Computed values

## PtTi11O24 (Cm)
r2SCAN results
density: 4.25 g/cm³
energy above competing phases: 28 meV/atom
cohesive energy: 6.56 eV/atom

## HfSi2 (hafnium disilicide) (P4/nmm)
r2SCAN results
density: 7.82 g/cm³
energy above competing phases: 339 meV/atom
cohesive energy: 5.47 eV/atom
states at Fermi level: 0.37 per eV per atom
observed: HfSi2 (C49, Cmcm): density = 8030 kg/m³

## Ga2S3 (gallium(III) sulfide) (I4_1/amd)
r2SCAN results
density: 4.01 g/cm³
energy above competing phases: 107 meV/atom
cohesive energy: 3.59 eV/atom
observed: Ga2S3 (Cc): cohesive energy = 3.92 eV per atom (heats of formation); Ga2S3 (β): density = 3.63 g/cm³ (300 K)

## CsRb2Pd4Sn2 (Fmm2)
r²SCAN+rVV10 results
density: 4.81 g/cm³
energy above competing phases: 57 meV/atom
cohesive energy: 3.34 eV/atom
states at Fermi level: 0.55 per eV per atom